According to HSE06, GeN2OTi (space group No. 9) has a cell length a of 9.764 angstrom, a b-axis length of 5.990 angstrom, a length of lattice vector c of 5.244 angstrom, a ρ of 3.563 g/cc, an average nearest-neighbor distance of 1.795 angstrom and a ∠(a, c) of the conventional cell of 90.07 deg.
At the r²SCAN level, Ba substituting for Rb in CsRbAuP (space group P21/m) (1 in 8) shows a cell length a of 6.309 angstrom, a b-axis length of 6.452 angstrom, a length of lattice vector c of 6.843 angstrom, a mean distance between the dopant and its 15 nearest neighbours of 3.889 angstrom and a change in average atomic volume of -1.559 %.
According to r²SCAN, Ga2MnPd3 (space group No. 123) has a cell length a of 3.090 angstrom and a length of lattice vector c of 9.218 angstrom.
According to r²SCAN, substitutional gallium on the germanium site (GaGe) in Al4GePt3Sr2 (space group No. 115) (1 of 4 replaced) has a cell length a of 4.380 angstrom, a length of lattice vector c of 10.42 angstrom, a mean distance between the dopant and its 4 nearest neighbours of 2.594 angstrom and a change in average atomic volume of 0.086 %.
At the r²SCAN level, substitutional scandium on the yttrium site (ScY) (17-fold site) in Si3Y (space group No. 139) (1 of 8 replaced) shows a cell length a of 7.194 angstrom, a length of lattice vector c of 10.78 angstrom, a mean distance between the dopant and its 17 nearest neighbours of 3.236 angstrom and a change in average atomic volume of -1.262 %.
At the HSE06 level, substitutional strontium on the radium site (SrRa) in O2PdRa (space group No. 63) (doped with 12.5% strontium) shows a cell length a of 5.967 angstrom, a b-axis length of 9.217 angstrom, a length of lattice vector c of 5.355 angstrom, a mean distance between the dopant and its 4 nearest neighbours of 2.593 angstrom and a change in average atomic volume of -1.489 %.
At the r²SCAN level, CuIn2PSe2 (space group No. 119) shows a cell length a of 4.150 angstrom, a length of lattice vector c of 17.41 angstrom, a ρ of 5.341 g/cc, an average nearest-neighbor distance of 2.489 angstrom and a shortest interatomic distance d_min of 2.429 angstrom.
At the HSE06 level, As2BaO8Pt (space group No. 12) shows a cell length a of 8.231 angstrom, a b-axis length of 5.416 angstrom and a length of lattice vector c of 7.906 angstrom.
According to r²SCAN, P substituting for C in V4AgGaC2 (space group P-6m2) (1 in 8) has a cell length a of 2.965 angstrom, a length of lattice vector c of 13.17 angstrom, a mean distance between the dopant and its 6 nearest neighbours of 2.191 angstrom and a change in average atomic volume of 3.332 %.
According to r²SCAN, GaSiSr (space group No. 187) has a cell length a of 4.176 angstrom, a length of lattice vector c of 4.745 angstrom, a ρ of 4.297 g/cc, an average nearest-neighbor distance of 2.735 angstrom and a shortest interatomic distance d_min of 2.411 angstrom.
At the r²SCAN level, Zr3CrSe6 (space group R-3) shows a cell length a of 6.498 angstrom and a length of lattice vector c of 19.13 angstrom.
At the r²SCAN level, SnTa3V4 (space group No. 123) shows a cell length a of 4.506 angstrom and a length of lattice vector c of 6.297 angstrom.
At the r²SCAN level, Ge4Ta3Ti3 (space group No. 38) shows a cell length a of 3.499 angstrom, a b-axis length of 9.568 angstrom, a length of lattice vector c of 9.646 angstrom, a ρ of 10.05 g/cc, an average nearest-neighbor distance of 2.574 angstrom and an average distance between Ta and its 4 nearest neighbours of 2.667 angstrom.
According to r²SCAN, substitutional bismuth on the zinc site (BiZn) (site 3 of 7) in ordered Mg0.125Zn0.875S0.875Te0.125 (space group No. 1) (1 of 14 replaced) has a cell length a of 3.903 angstrom, a b-axis length of 7.662 angstrom, a length of lattice vector c of 12.15 angstrom, a mean distance between the dopant and its 4 nearest neighbours of 2.855 angstrom and a change in average atomic volume of 2.866 %.
According to r²SCAN+rVV10, substitutional bromine on the sulfur site (BrS) in GeNi5S2 (space group No. 139) (1 of 8 replaced) has a cell length a of 3.553 angstrom, a length of lattice vector c of 17.33 angstrom and a mean distance between the dopant and its 4 nearest neighbours of 2.416 angstrom.
According to r²SCAN, substitutional titanium on the iridium site (TiIr) (site 1 of 2) in IrNb (space group No. 51) (1 of 12 replaced) has a cell length a of 13.82 angstrom, a b-axis length of 2.891 angstrom, a length of lattice vector c of 4.811 angstrom, a mean distance between the dopant and its 12 nearest neighbours of 2.878 angstrom and a change in average atomic volume of 0.950 %.